Calculated properties

A Zn atom (bonded to 5 O; 3.40 Å from the defect) at an O vacancy holding one H (charge -1; as H on metal; the missing O was bonded to 1 In, 1 Ga and 1 Zn; nearest metals In at 1.7 Å, Ga at 1.8 Å, Zn at 2.1 Å, Zn at 2.8 Å and Ga at 3.1 Å) in non-crystalline InGaZnO₄ formed by cooling at 3 kelvin per picosecond was studied in LAK on r2SCAN geometries (remark: such values missed their lab check; a learned potential made the glass; metals trap two of the electrons, and in HSE06 such forms are almost never as stable as charge +1), where its ⁶⁷Zn quadrupole coupling C_Q (eQV_zz/h) equals -17.3 MHz.